Computed values

crystal & symmetry & theory & magnetization M [μB/atom] \\
\hline
Pt$_4$Sc$_5$Li$_3$Si$_4$ & #215 & r2SCAN & 0.1 \\
TlAgF4 & I-4m2 & r2SCAN+rVV10 & 0.0 \\